DFT results

## CuPdTe2 (C2/m, monoclinic)
r²SCAN results
imaginary part of the interband dielectric function at 0.5 eV: 63
imaginary part of the interband dielectric function at 0.75 eV: 45
imaginary part of the interband dielectric function at 1 eV: 34
imaginary part of the interband dielectric function at 1.25 eV: 27
imaginary part of the interband dielectric function at 1.5 eV: 22
imaginary part of the interband dielectric function at 2 eV: 13

## MgNbCo2 (P4/mmm, tetragonal)
r²SCAN results
imaginary part of the interband dielectric function at 0.5 eV: 22
imaginary part of the interband dielectric function at 0.75 eV: 27
imaginary part of the interband dielectric function at 1 eV: 27
imaginary part of the interband dielectric function at 1.25 eV: 18
imaginary part of the interband dielectric function at 1.5 eV: 19
imaginary part of the interband dielectric function at 2 eV: 27

## Ba2ScRhO6 (Fm-3m)
r²SCAN results
imaginary part of the interband dielectric function at 0.5 eV: 2.1
imaginary part of the interband dielectric function at 0.75 eV: 0.33
imaginary part of the interband dielectric function at 1 eV: 0.42
imaginary part of the interband dielectric function at 1.25 eV: 2.4
imaginary part of the interband dielectric function at 1.5 eV: 3.9
imaginary part of the interband dielectric function at 2 eV: 3.9

## Y6GeSe5 (C2/m, monoclinic)
r²SCAN results
imaginary part of the interband dielectric function at 3 eV: 4.9
imaginary part of the interband dielectric function at 5 eV: 6.5

## ScAgIn (P63/mmc)
r²SCAN results
imaginary part of the interband dielectric function at 0.5 eV: 17
imaginary part of the interband dielectric function at 0.75 eV: 6.1
imaginary part of the interband dielectric function at 1 eV: 13
imaginary part of the interband dielectric function at 1.25 eV: 17
imaginary part of the interband dielectric function at 1.5 eV: 32
imaginary part of the interband dielectric function at 2 eV: 12

## WCrMnAl (F-43m)
r²SCAN results
imaginary part of the interband dielectric function at 3 eV: 37
imaginary part of the interband dielectric function at 5 eV: 10

## Ni4CuAl5 (P4/mmm)
r²SCAN results
imaginary part of the interband dielectric function at 0.5 eV: 41
imaginary part of the interband dielectric function at 0.75 eV: 12
imaginary part of the interband dielectric function at 1 eV: 6.7
imaginary part of the interband dielectric function at 1.25 eV: 7.5
imaginary part of the interband dielectric function at 1.5 eV: 7.3
imaginary part of the interband dielectric function at 2 eV: 12

## Sc3As2Te (P63/mmc, hexagonal)
r²SCAN results
imaginary part of the interband dielectric function at 0.5 eV: 0.43
imaginary part of the interband dielectric function at 0.75 eV: 10
imaginary part of the interband dielectric function at 1 eV: 26
imaginary part of the interband dielectric function at 1.25 eV: 14
imaginary part of the interband dielectric function at 1.5 eV: 9.5
imaginary part of the interband dielectric function at 2 eV: 7.8